Computed values

MgMnAu14 in P4/mmm, point defect V_Au^{0} (site 2 of 5), pure-element reservoirs, 32-atom supercell | PBEsol | energy of formation: 0.5 eV
Al6P3AsSb2 in Pm, point defect P_Al^{0} (site 5 of 6), pure-element reservoirs, 24-atom supercell | r2SCAN | energy of formation: 2.9 eV
Ba2CoReO6 in Fm-3m, neutral Co-on-Re antisite, 40-atom cell, from the pure elements | WC (remark: not the ground state; doubtful: it includes the strain energy of another functional's geometry) | energy of formation: 3.4 eV
TiFeTe in F-43m, neutral Te-on-Fe antisite, 48-atom cell, from the pure elements | LDA (remark: doubtful: it includes the strain energy of another functional's geometry) | energy of formation: 6.8 eV
Hf4IrZn3 in Pmmm, neutral Zn-on-Hf antisite (next to 8 Zn), 32-atom cell, from the pure elements | MS-B86bl (remark: doubtful: it includes the strain energy of another functional's geometry) | energy of formation: 0.6 eV
CaZrTi2O7 in C2, point defect V_O^{0} (site 4 of 4), pure-element reservoirs, 33-atom supercell | HSE06 | energy of formation: 6.0 eV
thallium(I) iodate (TlIO3) in R3m, point defect I_Tl^{0}, pure-element reservoirs, 45-atom supercell | PBEsol | energy of formation: 3.2 eV
InBi in I4/m, neutral In-on-Bi antisite, 24-atom cell, In-rich | PBEsol (remark: doubtful) | energy of formation: 0.2 eV
ordered SnS0.75SeTe0.25 in R3m, point defect V_S^{0}, pure-element reservoirs, 24-atom supercell | PBEsol+D3(BJ) (remark: doubtful: it includes the strain energy of another functional's geometry) | energy of formation: 1.8 eV
Hf4NbC5 in C2/m, point defect V_Hf^{0} (site 2 of 2), pure-element reservoirs, 30-atom supercell | r2SCAN+SOC (remark: doubtful: it includes the strain energy of another functional's geometry) | energy of formation: 8.4 eV
Mg7Sc in I4/mmm, neutral Sc vacancy, 72-atom cell, Mg-rich | LDA (remark: doubtful: it includes the strain energy of another functional's geometry) | energy of formation: 1.2 eV
Cr5B2Ge in I4/mcm, point defect Ge_B^{0}, pure-element reservoirs, 32-atom supercell | r2SCAN+rVV10 | energy of formation: 3.0 eV
ordered PbHf0.5Ti0.5O3 in Cm, point defect V_O^{0} (site 4 of 4), pure-element reservoirs, 30-atom supercell | MACE-MPA-0 (machine-learned potential) | energy of formation: 5.1 eV
CaFeNiSi2 in I-4m2, point defect V_Si^{0}, pure-element reservoirs, 45-atom supercell | PBEsol | energy of formation: 3.4 eV
LiSnAs in R-3m, point defect V_Sn^{0}, pure-element reservoirs, 24-atom supercell | r2SCAN (remark: doubtful) | energy of formation: 1.3 eV
Sr3Rh2Zn in R-3c, point defect Sr_i^{0}, pure-element reservoirs, 24-atom supercell | HSE06 (remark: doubtful: it includes the strain energy of another functional's geometry) | energy of formation: 1.8 eV
MgLaCu in P-62m, point defect V_Cu^{0} (9-fold site), pure-element reservoirs, 27-atom supercell | r2SCAN+SOC (remark: doubtful: it includes the strain energy of another functional's geometry) | energy of formation: 0.7 eV
SnZrNb2S8 in P2/m, neutral Nb interstitial, 24-atom cell, from the pure elements | rVV10 | energy of formation: -1.5 eV
Hf4ZnInN2 in P-6m2, point defect Zn_In^{0}, pure-element reservoirs, 32-atom supercell | r2SCAN | energy of formation: 0.4 eV
ScPtNiSn in F-43m, point defect V_Sn^{0}, pure-element reservoirs, 32-atom supercell | r2SCAN+rVV10 (remark: doubtful: it includes the strain energy of another functional's geometry) | energy of formation: 2.9 eV
TiMnRh2 in P4/mmm, point defect Mn_Rh^{0}, pure-element reservoirs, 32-atom supercell | r2SCAN | energy of formation: 1.7 eV
Ca2Cu3ZnGe4 in P-4m2, point defect B_i^{0}, pure-element reservoirs, 30-atom supercell | PBEsol | energy of formation: 2.5 eV
Ta8Cr in I4/mmm, point defect V_Ta^{0} (8-fold site), supercell of 27 atoms, under tantalum-rich conditions | PBEsol | energy of formation: 3.0 eV
SrLaRh2N2 in P-4m2, point defect V_N^{0}, pure-element reservoirs, 24-atom supercell | PBEsol (remark: doubtful) | energy of formation: 3.2 eV
NaSr2RuO6 in P21/c, point defect Sr_Na^{0}, pure-element reservoirs, 40-atom supercell | r2SCAN | energy of formation: -3.0 eV
ordered W0.25Mo0.75S0.5Se1.5 in Pm, point defect V_Se^{0} (site 1 of 6), pure-element reservoirs, 24-atom supercell | LDA (remark: doubtful: it includes the strain energy of another functional's geometry) | energy of formation: 3.2 eV
AuAg5In2 in Pbam, point defect V_Au^{0}, pure-element reservoirs, 32-atom supercell | r2SCAN | energy of formation: 0.8 eV
ZrS2Br2, point defect V_S^{0} (site 1 of 2) in a sheet, pure-element reservoirs, 30-atom supercell | SevenNet-l3i5 (machine-learned potential) | energy of formation: 0.4 eV
ordered Cd0.25Hg0.25Zn0.5Te in Pmm2, point defect Zn_Cd^{0}, pure-element reservoirs, 32-atom supercell | LDA (remark: doubtful: it includes the strain energy of another functional's geometry) | energy of formation: 0.1 eV
ordered Cd0.75Hg0.25Se0.5Te0.5 in Pm, point defect Hg_Cd^{0} (site 3 of 3), pure-element reservoirs, 32-atom supercell | HSE06 (remark: doubtful: it includes the strain energy of another functional's geometry) | energy of formation: 0.7 eV
Zr3NiCu2Al3 in P31m, point defect Cu_i^{0}, pure-element reservoirs, 27-atom supercell | r2SCAN | energy of formation: 2.7 eV
ZrNiSi in Pnma, point defect Zr_Ni^{0}, pure-element reservoirs, 24-atom supercell | AM05 (remark: doubtful: it includes the strain energy of another functional's geometry) | energy of formation: 2.3 eV